First-principles data

inward diffusion of F at the Al-terminated θ-CuAl2(001) surface, the most weakly bound atom of an adsorbed layer of 9.6 F atoms/nm² (7 per cell), with the others left on the surface, from its most stable site on the surface to that up to 2.15 Å deep
functional: r²SCAN+rVV10 + harmonic transition-state theory on rescaled rev-vdW-DF2 geometries and vibrations
remark: not checked against measurements; the layer reconstructs the surface, and other reconstructions may be lower; a whole plane shifted sideways, so it may depend on the slab's size; the saddle leads to a state with a displaced host atom
log10 k (k in s⁻¹) at 200 °C: -3.6
log10 k (k in s⁻¹) at 300 °C: -0.7
log10 k (k in s⁻¹) at 400 °C: 1.3

ligand redistribution CoCl₂(g) + AlH(CH₃)₂(g) → CoHCl(g) + Al(CH₃)₂Cl(g)
functional: PW6B95-D3(BJ)//ωB97X-D3(BJ)
remark: not checked against measurements
ΔHr(T = 298 K): -15.2 kJ/mol

gaseous Se(CF3), name: (trifluoromethyl)selenium
functional: binary-encounter-Bethe (BEB) theory on G0W0 levels//ωB97X-D3(BJ)
remark: not checked against measurements
electron impact energy at maximum σ_ion: 92 eV

non-crystalline In-Ga oxide of metal composition In:Ga = 2:1, O atom (bonded to 3 In; 3.09 Å from the defect) at an O vacancy (charge +2; the missing O was bonded to 1 In and 2 Ga; nearest metals Ga at 2.6 Å, In at 2.7 Å, In at 2.9 Å, Ga at 2.9 Å and Ga at 3.5 Å)
functional: LAK on r²SCAN geometries
remark: such values missed their lab check; a learned potential made the glass; includes a lasting rearrangement of the glass
¹⁷O quadrupolar coupling constant C_Q: 4.63 MHz

layered hexagonal phase of GaN containing magnesium at 8.33% and silicon at 8.33% of the cation sites, constrained to stay flat, epitaxially strained to the (0001) plane of the wurtzite phase at +2% biaxial strain, single Ga₄₀Mg₄Si₄N₄₈ SQS
functional: r²SCAN+rVV10
remark: not checked against measurements
unit-cell edge length a: 3.233 Å
lattice parameter c: 4.777 Å

amorphous InGaZnO_x (In/Ga/Zn molar ratio 1/3/2), In atom (bonded to 5 O; 3.88 Å from the defect) at interstitial H (charge +1; as a hydroxyl; nearest metals Zn at 2.3 Å, In at 2.6 Å, Ga at 2.8 Å, Zn at 2.9 Å and Ga at 2.9 Å)
functional: LAK on r²SCAN geometries
remark: such values missed their lab check, which had only other elements; a learned potential made the glass; includes a lasting rearrangement of the glass; the sign means little, as η is near 1
C_Q (e²qQ/h) of ¹¹⁵In: -192 MHz

non-crystalline In-Ga oxide of metal composition In:Ga = 1:2, O atom (bonded to 3 Ga; 3.46 Å from the defect) at interstitial H (charge +1; as a hydroxyl; nearest metals Ga at 2.3 Å, In at 2.7 Å, Ga at 3.1 Å, In at 3.3 Å and Ga at 3.3 Å)
functional: HSE06 on r²SCAN geometries
remark: such values missed their lab check; a learned potential made the glass
¹⁷O quadrupolar coupling constant C_Q: 5.46 MHz

clean Rh(111), band of the symmetric Rh-F stretch of F bonded to three Rh (one mode per cell) at the reacting site after the step MoF6 → MoF5* + F*, simulation cell of 1.0 nm²
functional: r²SCAN+rVV10
remark: the product may have lower forms
avg. bond length (stretching bonds): 2.214 Å
longitudinal interatomic force constant (Cartesian IFC) of the bond: 2.8 eV/Å²

aqueous etch step in which acetic acid breaks the Mo-O bond of the MoO₃ model cluster MoO₂(OH)-OMoO₂OH, pathway other than the lowest located, new ligand first coordinates at the metal center, 3 additional waters treated explicitly, 1 molar etchant
functional: LC-ωPBE-D3(BJ)/SMD//B3LYP-D4
remark: this method missed its lab check; the metal has fewer neighbors than in many solids, so may react far more easily than its film; the metal may hold too few waters; ωB97M-V's barriers on metals are below measured ones; forms with a further bridge, which can be much lower, were left out
maximum Gibbs energy rise from the reactants or any minimum to a later transition state at 25 °C: 50.4 kJ/mol

non-crystalline Ga-Zn oxide of metal composition Ga:Zn = 1:2, Ga atom (bonded to 4 O; 3.79 Å from the defect) at an O vacancy with one H 4.0 Å away (charge -1; as H on metal; the missing O was bonded to 1 Ga and 2 Zn; the metals nearest to the vacant site are Zn at 1.4 Å, Zn at 1.7 Å, Ga at 2.1 Å, Ga at 3.1 Å and Zn at 3.2 Å)
functional: LAK on r²SCAN geometries
remark: such values missed their lab check; a learned potential made the glass; metals trap two of the electrons, and in HSE06 such forms are almost never as stable as charge +1
⁷¹Ga C_Q: -18.7 MHz

isolated Co adatom on Mo(110) whose top layer contains Pt at a fraction of 1/4
functional: DFT-PBEsol
remark: not checked against measurements; functionals disagree on its spin; the added element's arrangement is assumed
lowest hopping diffusion barrier: 0.816 eV
Ea for exchange with a surface atom: 0.892 eV

VSi₂ [P6₂22, no. 180], interstitial C diffusion, along the fastest diffusion direction, in the (001) plane
functional: RPBE + harmonic transition-state theory on rescaled r²SCAN geometries and vibrations
remark: not checked against measurements; reaching this path from the most stable site may cost more
log10 of the diffusion coefficient in m²/s at 100 °C: -18.7
log10 of the diffusion coefficient in m²/s at 400 °C: -13.3
log10 of the diffusion coefficient in m²/s at 800 °C: -10.7
activation energy for diffusion from the Arrhenius slope at 400 °C: 0.92 eV
log10 D0 (D0 in m²/s, T = 400 °C): -6.4

clean Si(001)-2×1, strained by −3.0% in its plane, reaction In (second layer) + Si (top layer) → In (top layer) + Si (second layer) (direct exchange between the top two layers; the two bonded atoms swap places directly, with no adatom or vacancy to help), 2.22 nm² cell
functional: r²SCAN+rVV10
remark: the surface rearranged as it relaxed
ZPE correction to the forward barrier from an intermediate: -0.04 eV
ZPE contribution to the reaction energy ΔE: 0.01 eV

Si2Cl6 adsorbed on α-cristobalite SiO2(101) with 4.9 F per nm², coverage 0.61 per nm², intact
functional: HSE06-D3//r²SCAN+rVV10
remark: not checked against measurements
electronic adsorption energy ΔE_ads, exothermic negative: -0.57 eV

interstitial Bi solute atom in hydrogen-containing amorphous silicon nitride (SiN:H, 20% H), for q = +2, averaged over cells with only the lowest-energy site of each counted
functional: DFT-r2SCAN
remark: the glass is a bond-switching model; the guest binds to a flaw of the glass in some cells
Bader charge of Bi: 1.23 e
total magnetization: 1 μB

non-crystalline In-Zn oxide of metal composition In:Zn = 2:1, In atom (bonded to 5 O; to 4 O without the defect; 3.88 Å from the defect) at an O vacancy (charge +2; the missing O was bonded to 2 In and 1 Zn; nearest metals Zn at 1.5 Å, In at 2.1 Å, Zn at 2.7 Å, In at 2.9 Å and Zn at 3.1 Å)
functional: HSE06 on r²SCAN geometries
remark: such values missed their lab check, which had only other elements; a learned potential made the glass
C_Q (e²qQ/h) of ¹¹⁵In: -382 MHz

AbC CbA-derived SnSSe/HfSe₂ bilayer with the upper SnSSe layer translated by 1/6 of the long diagonal, Se-Sn-S from the bottom, commensurate cell strained to a common lattice, A/B/C lettering from the lowest plane up, upper case for anions, AbC AcB at a shift of 1/3
functional: r²SCAN+rVV10
remark: not checked against measurements
ΔE vs. AbC AcB stacking: 47.89 meV per unit cell
interlayer spacing d (between the facing atomic planes): 3.520 Å
potential step ΔV (upper minus lower vacuum): -252.3 mV

an O vacancy in amorphous Ga-Sn-Zn oxide (Ga:Sn:Zn = 1:2:4)
functional: DD-PBE0
remark: a learned potential made the glass; not checked against measurements; some of its traps are shallow in r2SCAN, and may ionise in a larger cell
std. dev. of the charge-state transition level ε(+2/0) over sites: 0.55 eV
SD of the (+2/0) CTL over sites, with any downhill hop taken in both charge states: 0.43 eV
inter-site standard deviation of the ε(+2/0) transition level, same-site charge states: 0.30 eV

interstitial O near the interface of amorphous HfO2 on amorphous SiO2, 1.3 Å into the amorphous HfO2 from interface 1, bonded to 3 Hf at charge +1, bonded to 1 Hf + 1 Si at charge -2
functional: HISS
remark: one site in one model; the glass itself may hold the carrier; the defect moves or rebonds away from this site; the same calculation in HSE06 missed its lab check
thermodynamic transition level ε(+1/0) relative to the valence band maximum of amorphous HfO₂: 0.72 eV

gaseous PCl2, name: phosphorus dichloride
functional: binary-encounter-Bethe (BEB) theory on G0W0 levels//ωB97X-D3(BJ)
remark: not checked against measurements
electron impact energy at maximum σ_ion: 65 eV

the reaction Si2H6* → SiH3SiH2* + H* on Si-terminated TaSi2(10-12) precovered with 7.9 CH3 per nm², 1.53 nm² cell
functional: RPBE//rev-vdW-DF2
remark: the layer has a lower arrangement that the search missed; the layer rearranges into a higher form than its reference, and a lower one may exist; the barrier may be too low, as DFT didn't follow the whole path; any barrier to entering the layer is left out
ETS relative to the gas-phase reactant: 1.32 eV

bilayer of GaSe-type In2SeTe (Se-In-In-Te from the bottom) on GaSe-type In2SeTe (Te-In-In-Se from the bottom) in AbbA AccA stacking, atomic planes listed from the bottom, A/B/C for anions and a/b/c for cations
functional: DFT (LDA)
remark: not checked against measurements
E − E(AbbA BaaB): 92.83 meV per unit cell
interlayer spacing d (between the facing atomic planes): 3.731 Å

bare rutile TiO₂(110), ordered monolayer of the sulfonic acid C10H5F17O3S (R-SO3H → RSO3* + H*, R = 1H,1H,2H,2H-perfluorodecyl, H* on a surface anion)
functional: optB88-vdW on rev-vdW-DF2 geometries
remark: this kind of calculation missed its lab check; sensitive to the slab's thickness
packing density with the lowest energy per molecule among 2.09, 2.61 and 3.49: 2.09 molecules/nm²

interstitial H near the interface of HfO2 on In-terminated InAs(001), 1.3 Å into the InAs from interface 1, the upper cation-terminated (001) face of InAs against HfO2, bonded to 1 O at charge +1, bonded to 1 O at charge -1
functional: DFT-HSE06
remark: one site in one model
M_tot (spin) for charge state 0: 1 μB
distance from the H atom to its nearest bonded neighbor, As, in the 0 charge state: 1.551 Å
partial charge of the hydrogen atom from intrinsic atomic orbitals, charge state 0: -0.02 e
maximum Hirshfeld spin moment on a single atom (In), charge state 0: 0.32 μB